First-principles data

At the HSE06 level, the gallium vacancy in GaAs (charge -2, spin 1/2, about C3v symmetry, nucleus: As with 4 Ga at 2.45 to 2.48 Å, 4.03 Å from the atom with the most spin, mean of 3 alike) (remark: sensitive to the k-mesh) shows an eQV_zz/h at the ⁷⁵As nucleus of 9.28 MHz, a η of 0.10, a Voronoi spin population of the atom of 0.043 electrons, a l = 0 projected spin population in the atom's PAW sphere of 0.002 electrons and a l = 1 component of the spin population in the atom's PAW sphere of 0.025 electrons.